Computed values

| compound | case | theory | remark | vacancy-mechanism activation energy referenced to Nb self-diffusion, ΔE_m − E_b with E_b positive for attraction [eV] |
|---|---|---|---|---|
| Nb-site V in amorphous Ni₆₀Nb₄₀ | site average | PBEsol on r2SCAN geometries | the same calculation in r2SCAN missed its lab check; a learned potential made the glass; only 2 sites gave a value; sites were chosen for an easy hop of the host's atom | 0.10 |